Computed values

RPBE//r2SCAN+rVV10 predicts that the reaction O-H* + GaMe3 → O-GaMe2* + CH4 (first ligand exchange) on hydroxylated cubic bixbyite In₂O₃(111) with 3.4 bridging OH groups per nm² (in-plane supercell area 1.78 nm²) (remark: not checked against measurements) has a reactant adsorption energy (negative if bound) of 0.06 eV, a ΔE_rxn from the separated reactants to the separated products of -0.77 eV, a reaction energy at the most stable site found, from separated reactants to separated products of -1.34 eV, a pre-desorption reaction energy, from separated reactants to adsorbed products of -0.67 eV and an energy cost of desorbing the gaseous product from the surface of -0.10 eV.